Computed values

| Compound | System | Theory | Remark | Result |
|---|---|---|---|---|
| Σ29 (423)[11-2] symmetric tilt grain boundary in CsCl-type IrAl | - | PBEsol + SOC + Landauer transport | the same calculation in r2SCAN missed its lab check on pure metals' clean boundaries | specific resistance 10.1 fΩ m²; mean reflection coefficient for electrons 75.6 %; areal Landauer conductance 0.07490 ×10¹⁵ S/m² |
| fcc Rh(111) capped by fcc Al(111) | listed from the bottom up, strained by up to 2.6%, close-packed rows parallel | r2SCAN + Landauer transport | this method missed its lab check; an idealized interface; it has moments that may be an artifact | specific resistance 0.641 fΩ m²; mean probability of electron backscattering into the lower Rh for incidence from that side 61.9 %; average reflection probability R for electrons incident from the upper Al side 43.8 %; areal Landauer conductance 0.8249 ×10¹⁵ S/m² |
| Σ53 (6-41)[11-2] symmetric tilt grain boundary in fcc Cu | - | r2SCAN + Landauer transport | this method missed its lab check; may depend on the cell's size | specific resistance 0.0961 fΩ m²; mean reflection coefficient for electrons 10.0 %; areal Landauer conductance 1.043 ×10¹⁵ S/m² |
| the fcc Ir(111) / 3.5 C atoms per nm² / fcc Ir(111) junction | listed from the bottom up, close-packed rows parallel, the two leads aligned | r2SCAN + Landauer transport | this method missed its lab check on sharp joins of pure metals; an idealized interface | specific resistance 0.162 fΩ m²; mean reflection coefficient for electrons 23.5 %; areal Landauer conductance 1.450 ×10¹⁵ S/m² |
| asymmetric 33.6° grain boundary (-2 -13 5)/(-3 -3 2) (Σ33) in bcc Ta | - | PBEsol + Landauer transport | the same calculation in r2SCAN missed its lab check; a lower structure may exist; a form of nearly equal energy has another resistance | specific resistance 1.31 fΩ m²; electron reflection coefficient R (mean), (-2 -13 5) side incidence 70.2 %; electron reflection coefficient R (mean), (-3 -3 2) side incidence 69.8 %; areal Landauer conductance 0.5336 ×10¹⁵ S/m² |
| the bcc W(110) / 7 atomic planes of bcc Ta(110) / bcc W(110) junction | listed from the bottom up, strained by up to 2.7%, close-packed rows parallel | LAK + Landauer transport | the same calculation in r2SCAN missed its lab check on sharp joins of pure metals; an idealized interface | specific resistance 1.48 fΩ m²; mean reflection coefficient for electrons 50.1 %; areal Landauer conductance 0.3388 ×10¹⁵ S/m² |
| the MnP-type NiSi(010) / 7 S atoms per nm² / MnP-type NiSi(010) junction | listed from the bottom up, close-packed rows parallel | r2SCAN + Landauer transport | this method missed its lab check on sharp joins of pure metals; an idealized interface | specific resistance 2.80 fΩ m²; mean reflection coefficient for electrons 60.9 %; areal Landauer conductance 0.2178 ×10¹⁵ S/m² |
| W/Ta3SiN2/W via interface, bcc (110) on both sides, with ≈10 Å of melt-quenched Ta3SiN2 | the lowest in energy of 3 small samples, listed from the bottom up, close-packed rows parallel | LAK + Landauer transport | the same calculation in r2SCAN missed its lab check on sharp joins of pure metals; a learned potential made the glass | specific resistance 4.69 fΩ m²; mean reflection coefficient for electrons 76.7 %; areal Landauer conductance 0.1633 ×10¹⁵ S/m² |
| Σ21 (111) twist grain boundary in fcc Au | - | PBEsol + Landauer transport | the same calculation in r2SCAN missed its lab check | specific resistance 0.149 fΩ m²; mean reflection coefficient for electrons 11.1 %; areal Landauer conductance 0.7467 ×10¹⁵ S/m² |
| fcc-Cu(111)/bcc-Mo(110)/fcc-Cu(111) double interface enclosing 7 atomic planes of Mo | listed from the bottom up, matched at 10:8:10 surface cells, strained by up to 1.1%, each crystal's close-packed rows turned from the last one's by 6° then 6°, the two leads aligned | PBEsol + Landauer transport | the same calculation in r2SCAN missed its lab check on sharp joins of pure metals; an idealized interface | specific resistance 1.96 fΩ m²; mean reflection coefficient for electrons 68.6 %; areal Landauer conductance 0.3496 ×10¹⁵ S/m² |
| the Σ29 (423)[11-2] symmetric tilt grain boundary in bcc Mo | - | r2SCAN + Landauer transport | this method missed its lab check; may not be converged | specific resistance 0.837 fΩ m²; mean reflection coefficient for electrons 50.1 %; areal Landauer conductance 0.5978 ×10¹⁵ S/m² |
| Σ25 (534)[11-2] symmetric tilt grain boundary in CsCl-type RuAl | - | PBEsol + Landauer transport | the same calculation in r2SCAN missed its lab check on pure metals' clean boundaries; its magnetic state is unsure | specific resistance 1.08 fΩ m²; mean reflection coefficient for electrons 60.0 %; areal Landauer conductance 0.5532 ×10¹⁵ S/m² |
| hcp Ru(0001) / 1 atomic plane of rock-salt TiN(001) / hcp Ru(0001) junction | listed from the bottom up, matched at 16:11:16 surface cells, strained by up to 2.1%, each crystal's close-packed rows turned from the last one's by 4° then 4° | r2SCAN + Landauer transport | this method missed its lab check on sharp joins of pure metals; an idealized interface; a layer is distorted or partly rebuilt; a lower structure may exist | specific resistance 1.41 fΩ m²; mean reflection coefficient for electrons 70.4 %; areal Landauer conductance 0.5006 ×10¹⁵ S/m² |
| fcc Al Σ3 [1-10] ATGB with (11-1)/(-1-15) planes | - | r2SCAN + Landauer transport | this method missed its lab check | specific resistance 0.239 fΩ m²; electron reflection coefficient R (mean), (11-1) side incidence 23.6 %; electron reflection coefficient R (mean), (-1-15) side incidence 27.1 %; areal Landauer conductance 1.062 ×10¹⁵ S/m² |
| fcc Ir(111) / Si-terminated fluorite NiSi2(111) junction | listed from the bottom up, matched at 13:7 surface cells, strained by up to 1.4%, each crystal's close-packed rows turned from the last one's by 5° | PBEsol + Landauer transport | the same calculation in r2SCAN missed its lab check on sharp joins of pure metals; an idealized interface | specific resistance 2.09 fΩ m²; mean probability of electron backscattering into the lower Ir for incidence from that side 82.8 %; averaged electron reflection probability from the overlying NiSi2 side 51.1 %; areal Landauer conductance 0.3199 ×10¹⁵ S/m² |
| MoP (50-52) twin boundary (WC type) | - | r2SCAN + Landauer transport | this method missed its lab check on pure metals' clean boundaries; a lower structure may exist; may depend on the cell's size | specific resistance 2.86 fΩ m²; mean reflection coefficient for electrons 64.2 %; areal Landauer conductance 0.2241 ×10¹⁵ S/m² |
| Σ19 (532)[-111] symmetric tilt grain boundary in CsCl-type NiAl | - | r2SCAN + Landauer transport | this method missed its lab check on pure metals' clean boundaries; may depend on the cell's size | specific resistance 0.512 fΩ m²; mean reflection coefficient for electrons 34.9 %; areal Landauer conductance 0.6817 ×10¹⁵ S/m² |
| hcp-Ti(0001)/bcc-Mo(110) interface | the lowest in energy of 3 small samples, listed from the bottom up, matched at 14:15 surface cells, strained by up to 0.7%, close-packed rows parallel, with about 25% of the atoms exchanged at random between the two interfacial planes | LDA + Landauer transport | the same calculation in r2SCAN missed its lab check on sharp joins of pure metals; the mixing is imposed, and needn't be stable; may not be converged; its magnetic state is unsure | specific resistance 2.08 fΩ m²; mean probability of electron backscattering into the lower Ti for incidence from that side 56.6 %; average reflection probability R for electrons incident from the upper Mo side 74.2 %; areal Landauer conductance 0.3138 ×10¹⁵ S/m² |
| hcp Ru(0001) / 4 atomic planes of hcp Ti(0001) / hcp Ru(0001) junction | listed from the bottom up, matched at 16:13:16 surface cells, strained by up to 1.5%, each crystal's close-packed rows turned from the last one's by 14° then 14° | r2SCAN + Landauer transport | this method missed its lab check on sharp joins of pure metals; an idealized interface | specific resistance 1.73 fΩ m²; mean reflection coefficient for electrons 74.4 %; areal Landauer conductance 0.4303 ×10¹⁵ S/m² |
| antiphase boundary on (0 0 1) with displacement vector 1/2[1 -1 0] in L12 Al3Li | - | LAK + Landauer transport | the same calculation in r2SCAN missed its lab check on pure metals' clean boundaries | specific resistance 0.416 fΩ m²; mean reflection coefficient for electrons 27.2 %; areal Landauer conductance 0.6549 ×10¹⁵ S/m² |
| 64° (7 -5 10)/(3 -1 22) asymmetric grain boundary in C11b MoSi2 | - | r2SCAN + Landauer transport | this method missed its lab check on pure metals' clean boundaries; sensitive to the cell, as the crystal has few channels | specific resistance 19.4 fΩ m²; electron reflection coefficient R (mean), (7 -5 10) side incidence 71.1 %; electron reflection coefficient R (mean), (3 -1 22) side incidence 72.1 %; areal Landauer conductance 0.03687 ×10¹⁵ S/m² |
| C54 TiSi2(001)-on-C54 TiSi2(001) contact with 6.8 × 10¹⁴ atoms cm⁻² of interfacial oxygen | listed from the bottom up, close-packed rows parallel, with a the shortest axis and c the longest | PBEsol + Landauer transport | the same calculation in r2SCAN missed its lab check on sharp joins of pure metals; an idealized interface; a lower structure may exist | specific resistance 3.61 fΩ m²; mean reflection coefficient for electrons 66.0 %; areal Landauer conductance 0.1829 ×10¹⁵ S/m² |
| (50-52) twin boundary in WC-type WC | - | PBEsol + SOC + Landauer transport | the same calculation in r2SCAN missed its lab check on pure metals' clean boundaries | specific resistance 9.99 fΩ m²; mean reflection coefficient for electrons 73.4 %; areal Landauer conductance 0.07350 ×10¹⁵ S/m² |
| asymmetric 90° grain boundary (1 -1 0)/(0 0 -1) in D023 Al3Zr | - | PBEsol + Landauer transport | the same calculation in r2SCAN missed its lab check on pure metals' clean boundaries; a form of nearly equal energy has another resistance | specific resistance 3.59 fΩ m²; electron reflection coefficient R (mean), (1 -1 0) side incidence 64.2 %; electron reflection coefficient R (mean), (0 0 -1) side incidence 46.8 %; areal Landauer conductance 0.1547 ×10¹⁵ S/m² |